Within r²SCAN+D3(BJ), monoclinic ReMoTiS6 (No. 8) (at 4.5 GPa) (remark: without LO-TO splitting) is found to have a highest zone-center phonon frequency of 441 cm⁻¹. Within HSE06, orthorhombic Zn4HgS3Te2 (No. 44) (remark: without LO-TO splitting) is found to have a highest zone-center phonon frequency of 293 cm⁻¹. orthorhombic RuB2 (+0.75% shear strain between [001] and [100]) was studied in r2SCAN (remark: without LO-TO splitting), where its highest zone-center phonon frequency equals 833 cm⁻¹. tetragonal KHI2 (No. 140) (+3% biaxial strain in the (001) plane) was studied in HSE06 (remark: without LO-TO splitting), where its highest zone-center phonon frequency equals 666 cm⁻¹. Within HSE06, rhombohedral PbCdS2 (No. 160) (on the lattice of CdHgS2) (remark: without LO-TO splitting) is found to have a highest zone-center phonon frequency of 344 cm⁻¹. Within PBEsol, tetragonal InPdMg2 (No. 123) (remark: without LO-TO splitting) is found to have a highest zone-center phonon frequency of 295 cm⁻¹. AgZnAsS4 (I-4) was studied in r2SCAN (remark: without LO-TO splitting), where its highest zone-center phonon frequency equals 390 cm⁻¹. monoclinic CdCu2SiSeTe3 (No. 8) was studied in HSE06 (remark: without LO-TO splitting), where its highest zone-center phonon frequency equals 385 cm⁻¹.